{"formula": "hydroxylated monoclinic ZrO2(-111), with 4.5 bridging OH per nm²", "case": "reaction Ru(dmbd)(CO)3 → RuC9H10O3* (in which its C bonds to the surface's O; Ru(dmbd)(CO)3 = tricarbonyl(2,3-dimethylbutadiene)ruthenium), 1.33 nm² cell", "xc": "r2SCAN+rVV10", "C-O distance at the transition state (a bond that the reaction forms) [Å]": 1.91, "lower bound on the transition state's imaginary frequency [cm-1]": 270}
{"formula": "a-Al₂O₃ (7.2 OH/nm²)", "case": "reaction EtI → I* + C2H5* (EtI = iodoethane), 1.11 nm² surface unit cell", "xc": "r2SCAN+rVV10", "remark": "one patch of a glass that a learned potential made; other bonds change too; the slab has a lower form", "C-O distance at the transition state (a bond that the reaction forms) [Å]": 2.04, "I-Al distance at the transition state (a bond that the reaction forms) [Å]": 4.70, "C-I distance at the transition state (a bond that the reaction breaks) [Å]": 2.92, "lower bound on the transition state's imaginary frequency [cm-1]": 326}
{"formula": "α-cristobalite SiO2(101) with 4.9 single silanols per nm²", "case": "reaction O-InMe2* + O3 → O-InMe(CH2-OOOH)* (oxidant's insertion; following O-H* + InMe3 → O-InMe2* + CH4; the grafted In is bonded to one O and one OH of the surface), 1.63 nm² cell", "xc": "r2SCAN+rVV10", "C-O distance at the transition state (a bond that the reaction forms) [Å]": 3.19, "H-O distance at the transition state (a bond that the reaction forms) [Å]": 1.22, "C-H distance at the transition state (a bond that the reaction breaks) [Å]": 1.34, "lower bound on the transition state's imaginary frequency [cm-1]": 1060}